DFT results

SiH₃ adsorbed on the Si-terminated NbSi₂(101̄2) surface was studied in r²SCAN+rVV10//rev-vdW-DF2 (remark: the same calculation in rev-vdW-DF2 missed its lab check), where its E_f (vs. SiH₄(g), H₂(g)) equals -0.98 eV.

Within HSE06 hybrid DFT, oxygen interstitial in low-density a-InGaZnO₄ with a density of 5.53 g cm⁻³ (at a site where it rests at charge 0 as a peroxide ion, with O bonded to Zn at 2.00 Å, Ga at 2.05 Å, In at 2.38 Å, and O bonded to Zn at 1.97 Å, Zn at 2.11 Å, Fermi level at the conduction band minimum, against ½O2) (remark: a learned potential made the glass; not checked against measurements, and a related check on crystals missed; one site in one model; includes a lasting rearrangement of the glass) is found to have a ΔE_f (charge -2) of -1.15 eV.

Within rev-vdW-DF2, MoO₂(NH₂)Br₂ bound to the (001) face of β-Mo₂N terminated by both molybdenum and nitrogen (remark: this method missed its lab check) is found to have a ΔE_form, energy zero set by solid Mo and HBr, NH₃, H₂O and H₂ gases of -6.53 eV.

CH3C(CH3)N adsorbed on Si-terminated Mo3Si(110) was studied in optB88-vdW//rev-vdW-DF2 (remark: the same calculation in rev-vdW-DF2 missed its lab check), where its formation energy relative to CH₄(g), NH₃(g) and H₂(g) equals 1.75 eV.

H interstitial close to the Si(001)/Si₄O₅N₂ interface (0.9 Å into the Si from interface 1, bonded to 1 N at charge +1, bonded to 1 Si at charge -1, Fermi level at the VBM of Si, against H2 molecules) was studied in r2SCAN meta-GGA (remark: one site in one model; its depth differs with its charge; not checked against measurements), where its ΔE_f, charge state +1 equals 0.06 eV.

Within HISS, N-doped amorphous In-Zn-O (one N_O, In:Zn = 1:1) (O site with d(O–Zn) = 1.93 Å and d(O–In) = 2.11, 2.13, 2.62 Å in the defect-free cell, ε_F at CBM, μ = ½E(N₂) and ½E(O₂)) (remark: a learned potential made the glass; not checked against measurements, and a related check on crystals missed; one site in one model) is found to have a ΔE_f (charge +1) of 6.01 eV and a ΔE_f (charge -1) of 3.84 eV.

Within HSE06 hybrid DFT, interstitial O₂ in a-InGaZnO with In:Ga:Zn = 10:1:1 (for E_F at the CB minimum and a reservoir of O₂ gas, at the edge of a void where it settles at charge 0 as triplet O₂ with a 2.49 Å O–Zn bond, the remaining O having zero metal coordination) (remark: a learned potential made the glass; not checked against measurements, and a related check on crystals missed; without dispersion; one site in one model; includes a lasting rearrangement of the glass) is found to have a ΔE_f (charge -1) of 0.86 eV and a ΔE_f (charge -2) of -0.01 eV.

SiFN(CH₃)₂ adsorbed on Ru/Si-terminated CsCl-type RuSi(110) was studied in optB88-vdW//rev-vdW-DF2 (remark: the same calculation in rev-vdW-DF2 missed its lab check), where its formation energy relative to CH₄(g), NH₃(g), SiH₄(g), HF(g) and H₂(g) equals -1.28 eV.

Within RPBE//rev-vdW-DF2, Rh(CH2CHCH)(CO)2 adsorbed on Rh(211) (remark: the same calculation in rev-vdW-DF2 missed its lab check) is found to have a ΔE_form (ref. Rh(s), CH₄(g), H₂O(g), H₂(g)) of 5.79 eV.

Within RPBE//rev-vdW-DF2, the RuO(C₂H₄)F₃ adsorbate on Ru(0001) (remark: the same calculation in rev-vdW-DF2 missed its lab check) is found to have a ΔE_form, energy zero set by solid Ru and CH₄, HF, H₂O and H₂ gases of 3.61 eV.

interstitial-type H defect near the boundary of non-crystalline HfO₂ on non-crystalline In₃GaZn₂O₈ (0.2 Å into a-HfO₂ from interface 1, q = +1: 1 O neighbors, q = -1: 1 In + 1 Zn neighbors, E_F = E_VBM(a-In₃GaZn₂O₈), H₂ molecule reference) was studied in r2SCAN meta-GGA (remark: one site in one model; not checked against measurements), where its ΔE_f, charge state +1 equals -1.91 eV and its ΔE_f, charge state -1 equals 2.02 eV.

N on O's site in amorphous In-Zn oxide (In:Zn = 2:1) (at an O site originally bonded to In at 2.05 Å, In at 2.11 Å, In at 2.13 Å, Fermi level at the conduction band minimum, against ½N2 and ½O2) was studied in HSE06 (relaxed in HSE06) (remark: a learned potential made the glass; not checked against measurements, and a related check on crystals missed; one site in one model), where its ΔE_f (charge +1) equals 5.18 eV, its ΔE_f (charge 0) equals 4.47 eV and its ΔE_f (charge -1) equals 4.08 eV.

Within optB88-vdW//rev-vdW-DF2, the NHN adsorbate on Mo(321) (remark: the same calculation in rev-vdW-DF2 missed its lab check) is found to have an E_f (vs. NH₃(g), H₂(g)) of -0.07 eV.

Within r2SCAN meta-GGA, interstitial Cl in amorphous In-Ga-Zn oxide (In:Ga:Zn = 2:1:1) (at a site where it rests at charge -1 as a chloride ion, with Cl bonded to In at 2.58 Å, In at 2.65 Å, Fermi level at the conduction band minimum, against ½Cl2) (remark: a learned potential made the glass; not checked against measurements; one site in one model) is found to have a ΔE_f (charge -1) of -1.80 eV.

HfCl₂ bound to the Si-terminated (210) face of HfSi (unit cell with b < c < a) was studied in RPBE//rev-vdW-DF2 (remark: the same calculation in rev-vdW-DF2 missed its lab check), where its formation energy with Hf(s), HCl(g) and H₂(g) as reference states equals -3.32 eV.

Within rev-vdW-DF2, the CH₂CH₂OH adsorbate on Ir(111) (remark: this method missed its lab check) is found to have a formation energy relative to CH₄(g), H₂O(g) and H₂(g) of 1.15 eV.